Within HSE06 + spin-orbit coupling, p-type transport in MgZrN<sub>2</sub> (R-3m) is found to have a Seebeck coefficient at 900 K and a carrier concentration of 1e+18 cm⁻³ of 762 μV/K, a Seebeck coefficient at 900 K and a carrier concentration of 1e+19 cm⁻³ of 564 μV/K, a Seebeck coefficient at 900 K and a carrier concentration of 1e+20 cm⁻³ of 367 μV/K and a Seebeck coefficient at 900 K and a carrier concentration of 1e+21 cm⁻³ of 179 μV/K.
Within HSE06 + spin-orbit coupling, p-type transport in tantalum pentoxide (Ta<sub>2</sub>O<sub>5</sub>) (Pmma) is found to have a Seebeck coefficient at 900 K and a carrier concentration of 1e+18 cm⁻³ of 751 μV/K, a Seebeck coefficient at 900 K and a carrier concentration of 1e+19 cm⁻³ of 553 μV/K, a Seebeck coefficient at 900 K and a carrier concentration of 1e+20 cm⁻³ of 357 μV/K and a Seebeck coefficient at 900 K and a carrier concentration of 1e+21 cm⁻³ of 183 μV/K.
P-type transport in SrSnOTe (Pnma) was studied in r²SCAN + spin-orbit coupling, where its Seebeck coefficient at 900 K and a carrier concentration of 1e+18 cm⁻³ equals 604 μV/K, its Seebeck coefficient at 900 K and a carrier concentration of 1e+19 cm⁻³ equals 413 μV/K, its Seebeck coefficient at 900 K and a carrier concentration of 1e+20 cm⁻³ equals 222 μV/K and its Seebeck coefficient at 900 K and a carrier concentration of 1e+21 cm⁻³ equals 64 μV/K.
Within HSE06 + spin-orbit coupling, holes in GeKS4Y (No. 4) is found to have a Seebeck coefficient at 900 K and a carrier concentration of 1e+18 cm⁻³ of 705 μV/K, a Seebeck coefficient at 900 K and a carrier concentration of 1e+19 cm⁻³ of 507 μV/K, a Seebeck coefficient at 900 K and a carrier concentration of 1e+20 cm⁻³ of 311 μV/K and a Seebeck coefficient at 900 K and a carrier concentration of 1e+21 cm⁻³ of 134 μV/K.
N-type carriers in SrAl<sub>2</sub>Si<sub>2</sub> (P-3m1) was studied in r²SCAN + spin-orbit coupling (remark: The undoped crystal's own electrons and holes change the coefficient by 10 μV/K or more up to 10²⁰ per cm³ at 300 K, up to 10²⁰ at 600 K and up to 10²⁰ at 900 K, and the second set's often at heavier doping and lower temperature too. Those values hang on the overlap, and on giving electrons and holes the same relaxation time. r2SCAN can close a real gap. HSE06 gives these bands no gap), where its Seebeck coefficient at 900 K and a carrier concentration of 1e+18 cm⁻³ equals -58 μV/K, its Seebeck coefficient at 900 K and a carrier concentration of 1e+19 cm⁻³ equals -59 μV/K, its Seebeck coefficient at 900 K and a carrier concentration of 1e+20 cm⁻³ equals -70 μV/K and its Seebeck coefficient at 900 K and a carrier concentration of 1e+21 cm⁻³ equals -75 μV/K.
P-type transport in Ta<sub>2</sub>W<sub>2</sub>O<sub>11</sub> (R-3m) was studied in HSE06 + spin-orbit coupling, where its Seebeck coefficient at 900 K and a carrier concentration of 1e+18 cm⁻³ equals 859 μV/K, its Seebeck coefficient at 900 K and a carrier concentration of 1e+19 cm⁻³ equals 660 μV/K, its Seebeck coefficient at 900 K and a carrier concentration of 1e+20 cm⁻³ equals 462 μV/K and its Seebeck coefficient at 900 K and a carrier concentration of 1e+21 cm⁻³ equals 262 μV/K.
N-type carriers in Mg<sub>2</sub>Ga<sub>2</sub>Se<sub>5</sub> (P-3m1) was studied in r²SCAN + spin-orbit coupling (remark: The undoped crystal's own electrons and holes change the coefficient by 10 μV/K or more up to 10¹⁸ per cm³ at 900 K, and the second set's often at heavier doping and lower temperature too. Those values hang on the gap, and on giving electrons and holes the same relaxation time. r2SCAN usually makes a gap too narrow. HSE06 gives these bands a gap of 1.24 eV), where its Seebeck coefficient at 900 K and a carrier concentration of 1e+18 cm⁻³ equals -405 μV/K, its Seebeck coefficient at 900 K and a carrier concentration of 1e+19 cm⁻³ equals -226 μV/K and its Seebeck coefficient at 900 K and a carrier concentration of 1e+20 cm⁻³ equals -90 μV/K.
N-type carriers in Y<sub>4</sub>Te<sub>2</sub>SeS<sub>4</sub> (C2/m) was studied in r²SCAN + spin-orbit coupling, where its Seebeck coefficient at 900 K and a carrier concentration of 1e+18 cm⁻³ equals -729 μV/K, its Seebeck coefficient at 900 K and a carrier concentration of 1e+19 cm⁻³ equals -531 μV/K, its Seebeck coefficient at 900 K and a carrier concentration of 1e+20 cm⁻³ equals -332 μV/K and its Seebeck coefficient at 900 K and a carrier concentration of 1e+21 cm⁻³ equals -130 μV/K.
Within r²SCAN + spin-orbit coupling, p-type transport in rubidium tetrafluoroaluminate (RbAlF<sub>4</sub>) (P4/mmm) (remark: The holes are so heavy that they may hop rather than move in bands, which the calculation assumes) is found to have a Seebeck coefficient at 900 K and a carrier concentration of 1e+18 cm⁻³ of 906 μV/K, a Seebeck coefficient at 900 K and a carrier concentration of 1e+19 cm⁻³ of 708 μV/K, a Seebeck coefficient at 900 K and a carrier concentration of 1e+20 cm⁻³ of 509 μV/K and a Seebeck coefficient at 900 K and a carrier concentration of 1e+21 cm⁻³ of 311 μV/K.
Within r²SCAN + spin-orbit coupling, p-type transport in In<sub>2</sub>AlN<sub>3</sub> (Cmc2<sub>1</sub>) is found to have a Seebeck coefficient at 900 K and a carrier concentration of 1e+18 cm⁻³ of 800 μV/K, a Seebeck coefficient at 900 K and a carrier concentration of 1e+19 cm⁻³ of 606 μV/K, a Seebeck coefficient at 900 K and a carrier concentration of 1e+20 cm⁻³ of 409 μV/K and a Seebeck coefficient at 900 K and a carrier concentration of 1e+21 cm⁻³ of 218 μV/K.
Electrons in Heusler Ru2TiSn (Fm-3m) was studied in r²SCAN + spin-orbit coupling (remark: The undoped crystal's own electrons and holes change the coefficient by 10 μV/K or more up to 10¹⁹ per cm³ at 300 K, up to 10²⁰ at 600 K and up to 10²¹ at 900 K, and the second set's often at heavier doping and lower temperature too. Those values, of which some even have their sign reversed, hang on the gap, and on giving electrons and holes the same relaxation time. HSE06 gives these bands a gap of 0.66 eV), where its Seebeck coefficient at 900 K and a carrier concentration of 1e+18 cm⁻³ equals 73 μV/K, its Seebeck coefficient at 900 K and a carrier concentration of 1e+19 cm⁻³ equals 68 μV/K, its Seebeck coefficient at 900 K and a carrier concentration of 1e+20 cm⁻³ equals 5 μV/K and its Seebeck coefficient at 900 K and a carrier concentration of 1e+21 cm⁻³ equals -209 μV/K.
Within HSE06 + spin-orbit coupling, n-type carriers in NiSi<sub>3</sub>P<sub>4</sub> (I-42m) is found to have a Seebeck coefficient at 900 K and a carrier concentration of 1e+18 cm⁻³ of -316 μV/K, a Seebeck coefficient at 900 K and a carrier concentration of 1e+19 cm⁻³ of -491 μV/K, a Seebeck coefficient at 900 K and a carrier concentration of 1e+20 cm⁻³ of -305 μV/K and a Seebeck coefficient at 900 K and a carrier concentration of 1e+21 cm⁻³ of -132 μV/K.
Holes in Ba4Zn3F14 (P-62m) was studied in HSE06 + spin-orbit coupling (remark: The holes are so heavy that they may hop rather than move in bands, which the calculation assumes), where its Seebeck coefficient at 900 K and a carrier concentration of 1e+18 cm⁻³ equals 918 μV/K, its Seebeck coefficient at 900 K and a carrier concentration of 1e+19 cm⁻³ equals 719 μV/K, its Seebeck coefficient at 900 K and a carrier concentration of 1e+20 cm⁻³ equals 520 μV/K and its Seebeck coefficient at 900 K and a carrier concentration of 1e+21 cm⁻³ equals 317 μV/K.
P-type transport in elpasolite Rb<sub>2</sub>KGaF<sub>6</sub> (Fm-3m) was studied in HSE06 + spin-orbit coupling (remark: The holes are so heavy that they may hop rather than move in bands, which the calculation assumes), where its Seebeck coefficient at 900 K and a carrier concentration of 1e+18 cm⁻³ equals 933 μV/K, its Seebeck coefficient at 900 K and a carrier concentration of 1e+19 cm⁻³ equals 734 μV/K, its Seebeck coefficient at 900 K and a carrier concentration of 1e+20 cm⁻³ equals 536 μV/K and its Seebeck coefficient at 900 K and a carrier concentration of 1e+21 cm⁻³ equals 337 μV/K.
N-type carriers in Cs<sub>2</sub>HgO<sub>2</sub> (I4/mmm) was studied in r²SCAN + spin-orbit coupling, where its Seebeck coefficient at 900 K and a carrier concentration of 1e+18 cm⁻³ equals -788 μV/K, its Seebeck coefficient at 900 K and a carrier concentration of 1e+19 cm⁻³ equals -589 μV/K, its Seebeck coefficient at 900 K and a carrier concentration of 1e+20 cm⁻³ equals -392 μV/K and its Seebeck coefficient at 900 K and a carrier concentration of 1e+21 cm⁻³ equals -200 μV/K.
Within r²SCAN + spin-orbit coupling, n-type carriers in potassium molybdate (K<sub>2</sub>MoO<sub>4</sub>) (C2/m) is found to have a Seebeck coefficient at 900 K and a carrier concentration of 1e+18 cm⁻³ of -795 μV/K, a Seebeck coefficient at 900 K and a carrier concentration of 1e+19 cm⁻³ of -597 μV/K, a Seebeck coefficient at 900 K and a carrier concentration of 1e+20 cm⁻³ of -399 μV/K and a Seebeck coefficient at 900 K and a carrier concentration of 1e+21 cm⁻³ of -204 μV/K.